optPBE-vdW gives a neutral molybdenum antisite on the nickel site in double perovskite Ba2MoNiO6 (Fm-3m, no. 225) (relative to the pure elements, supercell of 40 atoms) (remark: not the ground state; doubtful: it includes the strain energy of another functional's geometry) an E_form of -1.8 eV.

PBEsol gives a neutral Ba vacancy (site 2 of 2) in BaPtZn (P63/mmc) (36-atom cell, from the pure elements) an E_form of 2.9 eV.

PBEsol predicts that a neutral zinc vacancy in Y3Rh2AuZn3 (P31m, no. 157) (relative to the pure elements, supercell of 27 atoms) has an E_form of 1.5 eV.

SCAN+rVV10 predicts that a neutral palladium antisite on the zirconium site (13-fold site) in Zr4PdAg (P4/mmm, no. 123) (relative to the pure elements, supercell of 24 atoms) (remark: doubtful: it includes the strain energy of another functional's geometry) has an E_form of 0.6 eV.

r2SCAN+D3(BJ)-ATM predicts that the neutral hydrogen interstitial in CuZrBr6 (C2, no. 5) (relative to the pure elements, supercell of 32 atoms) (remark: doubtful: it includes the strain energy of another functional's geometry) has an E_form of 0.0 eV.

MACE-MPA-0 (machine-learned potential) predicts that a neutral nickel antisite on the tin site in HfRhNiSn (F-43m, no. 216) (relative to the pure elements, supercell of 32 atoms) has an E_form of 0.7 eV.

r2SCAN+rVV10 predicts that a neutral O interstitial in W2Mo2S5Te3 (P3m1) (48-atom cell, from the pure elements) (remark: doubtful: the cells may differ in a second way, such as a distortion that only some of them made, so their differences needn't come from the stated change) has an E_form of -1.2 eV.

PET-MAD-S 1.6 (machine-learned potential) gives a neutral lanthanum vacancy in LaPtSb (P63mc, no. 186) (relative to the pure elements, supercell of 24 atoms) an E_form of 4.2 eV.

r2SCAN+D3(BJ) predicts that a neutral C vacancy (site 3 of 3) in Ti3C2O (C2/m) (36-atom cell, from the pure elements) has an E_form of 2.3 eV.

PBEsol gives a neutral silver vacancy (site 2 of 4) in Ag8Al3 (C2/m, no. 12) (33-atom supercell, Al-rich conditions) an E_form of 0.7 eV.

LDA predicts that a neutral copper vacancy in Ca5Cu2Cd (I4/mcm, no. 140) (relative to the pure elements, supercell of 32 atoms) (remark: doubtful: it includes the strain energy of another functional's geometry) has an E_form of 0.7 eV.

SevenNet-l3i5 (machine-learned potential) predicts that a neutral silver vacancy (6-fold site) in Ca6Ag16N (Im-3m, no. 229) (relative to the pure elements, supercell of 46 atoms) has an E_form of 0.6 eV.

PET-MAD-S 1.6 (machine-learned potential) gives a neutral In-on-Sb antisite (site 1 of 2) in In2PSb (P1) (32-atom cell, from the pure elements) an E_form of 1.5 eV.

PBEsol predicts that a neutral lithium antisite on the tantalum site in LiTaCoAl (F-43m, no. 216) (relative to the pure elements, supercell of 32 atoms) (remark: doubtful) has an E_form of 1.9 eV.

r2SCAN gives a neutral Sb vacancy in Al3PAsSb (C2221) (24-atom cell, from the pure elements) an E_form of 3.7 eV.

r2SCAN predicts that a neutral arsenic vacancy in Hf2AsP (R3m, no. 160) (relative to the pure elements, supercell of 52 atoms) has an E_form of 4.0 eV.

r2SCAN gives a neutral Rh vacancy in TaRhNi4 (F-43m) (24-atom cell, from the pure elements) an E_form of 2.6 eV.

r2SCAN predicts that the neutral hydrogen interstitial in La5Ga2Sn (I4/mcm, no. 140) (relative to the pure elements, supercell of 32 atoms) has an E_form of -0.8 eV.

HSE06 gives a neutral Pd vacancy (13-fold site) in Y2Pd6B (P4/mmm) (36-atom cell, from the pure elements) (remark: doubtful: it includes the strain energy of another functional's geometry) an E_form of 2.3 eV.

r2SCAN+rVV10 gives a neutral vanadium vacancy (site 1 of 3) in MoV3Se8 (Pm, no. 6) (relative to the pure elements, supercell of 24 atoms) an E_form of 4.3 eV.

HSE06 gives a neutral In-on-P antisite (next to 3 B) in InB4P5 (Cm) (30-atom cell, from the pure elements) (remark: doubtful: it includes the strain energy of another functional's geometry) an E_form of 3.7 eV.

PBEsol predicts that a neutral H interstitial in SrYGa (P4/nmm) (24-atom cell, from the pure elements) has an E_form of -0.5 eV.

r2SCAN+D3(BJ)-ATM gives a neutral niobium vacancy in a sheet of NbMoSe4 (relative to the pure elements, supercell of 36 atoms) an E_form of 5.6 eV.

LDA gives a neutral magnesium antisite on the calcium site (site 2 of 2) in Ca3MgO4 (P4/mmm, no. 123) (relative to the pure elements, supercell of 32 atoms) (remark: doubtful: it includes the strain energy of another functional's geometry) an E_form of 1.3 eV.

r2SCAN+rVV10 predicts that a neutral strontium vacancy (11-fold site) in Sr2Mg2Sb3 (P-1, no. 2) (relative to the pure elements, supercell of 28 atoms) (remark: doubtful: it includes the strain energy of another functional's geometry) has an E_form of 4.5 eV.

HSE06 predicts that a neutral vanadium vacancy (site 1 of 2) in TiV5Sb2 (P-4m2, no. 115) (relative to the pure elements, supercell of 32 atoms) (remark: doubtful: it includes the strain energy of another functional's geometry) has an E_form of 1.9 eV.

PET-OMat-S (machine-learned potential) gives a neutral Cd vacancy (site 4 of 4) in Cd4Hg3Se2Te5 (P1) (28-atom cell, from the pure elements) an E_form of 2.2 eV.

HSE06 gives a neutral oxygen vacancy (next to 3 Al and 1 Ti) in Al4TiGeO10 (Amm2, no. 38) (relative to the pure elements, supercell of 48 atoms) an E_form of 6.6 eV.

r2SCAN+D3(BJ) predicts that a neutral V-on-Au antisite (site 2 of 5) in VPd3Au12 (P4/mmm) (32-atom cell, from the pure elements) (remark: doubtful: it includes the strain energy of another functional's geometry) has an E_form of -0.4 eV.

optB88-vdW predicts that a neutral selenium vacancy (site 1 of 4) in In5Ga3Te4Se4 (Cm, no. 8) (relative to the pure elements, supercell of 48 atoms) (remark: doubtful: it includes the strain energy of another functional's geometry) has an E_form of 2.0 eV.

r2SCAN gives a neutral barium vacancy in Ba2PdCu3Sb4 (P-4m2, no. 115) (relative to the pure elements, supercell of 30 atoms) an E_form of 4.0 eV.

HSE06 gives a neutral palladium antisite on the tin site (site 5 of 5) in PdAu2Cu4Sn5 (P3m1, no. 156) (relative to the pure elements, supercell of 36 atoms) (remark: doubtful: it includes the strain energy of another functional's geometry) an E_form of -0.1 eV.